Q: What does ωB97M-V/SMD//B3LYP-D4 give for the intermediate in the aqueous cleavage of the Sn-N bond of Sn(OH)3-NHSn(OH)3 (a cluster model of the oxidised surface of a nitride of Sn) by H3PO4 (3 further explicit waters, etchant at 1 mol/L, a path on which the metal first binds the new group; at this point: with the bond whole and a new group other than water on the metal)?
A: The Wiberg bond index of the Sn–N bond to the leaving group is 0.43, the IAO partial charge of the central Sn is 1.93 e and the q_IAO(leaving N) is -0.94 e.